First-principles data

When tetragonal intermetallic Ca2NiAu3Ga4 (P-4m2, #115) (+2.4% biaxial strain in the (100) plane) is calculated with HSE06, the density of states N(E) averaged over approximately EF ± 0.2 eV is 0.376 states/eV per atom and the mean in-plane normal stress in the tension-positive convention is 2.455 GPa.
We ran PBEsol on Zn2GaMg (Pmma) (+2% uniaxial strain along [001]) and found that its density of states N(E) averaged over approximately EF ± 0.2 eV is 0.318 states/eV per atom, its E(ε) − E(0) is 1.938 meV per atom and its uniaxial stress (+ tensile, − compressive) is 1.903 GPa.
When cubic NaAc2OsSe6 (sodium actinium osmium selenide) (Fm-3m, #225) is calculated with HSE06, the density of states N(E) averaged over approximately EF ± 0.2 eV is 0.799 states/eV per atom.
When monoclinic intermetallic Sr2IrCd2 (C2/m, #12) is calculated with PBEsol, the density of states N(E) averaged over approximately EF ± 0.2 eV is 0.473 states/eV per atom.
We ran r2SCAN on BaSrIrMg (R3m) (+2.4% biaxial strain in the (0001) plane) and found that its density of states N(E) averaged over approximately EF ± 0.2 eV is 0.739 states/eV per atom, its mean Fermi speed is 3.641 10⁵ m/s, its E(ε) − E(0) is 9.923 meV per atom and its mean in-plane normal stress in the tension-positive convention is 1.738 GPa.
We ran HSE06 on orthorhombic Ti3Sn and found that its density of states N(E) averaged over approximately EF ± 0.2 eV is 0.538 states/eV per atom.
We ran optB88-vdW on tetragonal intermetallic CaIr2Pb7 (I4/mmm, #139) and found that its density of states N(E) averaged over approximately EF ± 0.2 eV is 0.585 states/eV per atom.
When tetragonal TiRh is calculated with r2SCAN-L, the density of states N(E) averaged over approximately EF ± 0.2 eV is 1.270 states/eV per atom and the mean Fermi speed is 3.465 10⁵ m/s.
When rhombohedral intermetallic Ru3CuGa4 (R-3m, #166) (at 4 GPa) is calculated with PBEsol, the density of states N(E) averaged over approximately EF ± 0.2 eV is 0.263 states/eV per atom.
When PtPdGeSi (Pm) (-1% uniaxial strain along [001]) is calculated with AM05, the density of states N(E) averaged over approximately EF ± 0.2 eV is 0.253 states/eV per atom.
When rhombohedral intermetallic Sc4PdNi3 (R-3m, #166) is calculated with HSE06, the density of states N(E) averaged over approximately EF ± 0.2 eV is 0.491 states/eV per atom.
When rhombohedral Ca2TiBiO6 (calcium titanium bismuth oxide) (R3, #146) is calculated with LDA, the density of states N(E) averaged over approximately EF ± 0.2 eV is 0.337 states/eV per atom.
When tetragonal intermetallic RuNi8 (I4/mmm, #139) is calculated with TM, the density of states N(E) averaged over approximately EF ± 0.2 eV is 1.181 states/eV per atom, the near-EF spin polarization is -44.62 % and the maximum local spin moment is 1.194 Bohr magnetons.
When cubic intermetallic BaPtZn3 (Pm-3m, #221) is calculated with rev-vdW-DF2, the density of states N(E) averaged over approximately EF ± 0.2 eV is 0.506 states/eV per atom.
We ran r2SCAN on tetragonal intermetallic Ba2In7Sn (P-4m2, #115) (-1.5% uniaxial strain along [110]) (remark: doubtful) and found that its density of states N(E) averaged over approximately EF ± 0.2 eV is 0.255 states/eV per atom.
When rhombohedral intermetallic Sc2Rh4ZnAl (R-3m, #166) (on the lattice of Sc2Rh4ZnSn) is calculated with LDA, the density of states N(E) averaged over approximately EF ± 0.2 eV is 0.343 states/eV per atom.
We ran PBEsol on MnCo2 (Fd-3m) (on the lattice of TiCo2) and found that its density of states N(E) averaged over approximately EF ± 0.2 eV is 1.106 states/eV per atom, its near-EF spin polarization is -57.28 %, its Hill-averaged shear modulus GH is 67.51 GPa, its polycrystalline Young's modulus (Hill) is 179.8 GPa, its C11 is 234.7 GPa and its C12 is 149.3 GPa.
We ran HSE06 on cubic intermetallic VNi5 (F-43m, #216) and found that its density of states N(E) averaged over approximately EF ± 0.2 eV is 0.500 states/eV per atom.
When trigonal intermetallic SrCd5Bi4 (P-3m1, #164) is calculated with PBEsol, the density of states N(E) averaged over approximately EF ± 0.2 eV is 0.273 states/eV per atom.
We ran PBEsol on cubic elemental antimony (Im-3m, #229) (at 1 GPa) and found that its density of states N(E) averaged over approximately EF ± 0.2 eV is 0.596 states/eV per atom and its mean Fermi speed is 14.73 10⁵ m/s.
When Hf3Ge2 (P4/mbm) is calculated with HSEsol+SOC, the density of states N(E) averaged over approximately EF ± 0.2 eV is 0.497 states/eV per atom.
We ran optB86b-vdW on monoclinic ordered Na2Cd0.5Zn0.5Sn (C2/m, #12) and found that its density of states N(E) averaged over approximately EF ± 0.2 eV is 0.191 states/eV per atom.
We ran SCAN on monoclinic PtPd3P (platinum palladium phosphide) (C2/m, #12) (+2% biaxial strain in the (001) plane) and found that its density of states N(E) averaged over approximately EF ± 0.2 eV is 0.431 states/eV per atom.
We ran PBEsol on Cu5Si (P-62m) and found that its density of states N(E) averaged over approximately EF ± 0.2 eV is 0.313 states/eV per atom.
When hexagonal ZrFeSb (zirconium iron antimonide) (P63mc, #186) is calculated with SCAN+rVV10, the density of states N(E) averaged over approximately EF ± 0.2 eV is 0.408 states/eV per atom, the near-EF spin polarization is -14.66 % and the maximum local spin moment is 1.922 Bohr magnetons.
When Sc5P4S (I4/mmm) (at 9 GPa) is calculated with PBEsol, the density of states N(E) averaged over approximately EF ± 0.2 eV is 0.193 states/eV per atom.
We ran HSE06 on rhombohedral PtP (platinum phosphide) (R-3m, #166) and found that its density of states N(E) averaged over approximately EF ± 0.2 eV is 0.409 states/eV per atom and its mean Fermi speed is 7.752 10⁵ m/s.
When tetragonal intermetallic CrRh6Ru (P4/mmm, #123) is calculated with MS-PBEl, the density of states N(E) averaged over approximately EF ± 0.2 eV is 0.963 states/eV per atom, the near-EF spin polarization is 20.39 % and the maximum local spin moment is 2.670 Bohr magnetons.
When cubic intermetallic AuCu (Pm-3m, #221) is calculated with SG4, the density of states N(E) averaged over approximately EF ± 0.2 eV is 0.301 states/eV per atom and the mean Fermi speed is 10.89 10⁵ m/s.
We ran r2SCAN on tetragonal Ni5GaP (nickel gallium phosphide) (P4/mmm, #123) (on the lattice of Pd5GaP) and found that its density of states N(E) averaged over approximately EF ± 0.2 eV is 0.341 states/eV per atom, its Hill-averaged shear modulus GH is 33.17 GPa, its polycrystalline Young's modulus (Hill) is 74.84 GPa, its C11 is 79.72 GPa, its C12 is 27.48 GPa and its C13 is 4.42 GPa.
We ran r2SCAN on hexagonal Nb3MoN4 (niobium molybdenum nitride) (P-6m2, #187) (+1.5% biaxial strain in the (0001) plane, other dimensions held) and found that its density of states N(E) averaged over approximately EF ± 0.2 eV is 0.288 states/eV per atom, its E(ε) − E(0) is 11.97 meV per atom and its mean in-plane normal stress in the tension-positive convention is 11.73 GPa.
We ran LDA on orthorhombic copper(II) oxide (Cmce, #64) (+1.5% shear strain between [010] and [100]) and found that its density of states N(E) averaged over approximately EF ± 0.2 eV is 0.829 states/eV per atom.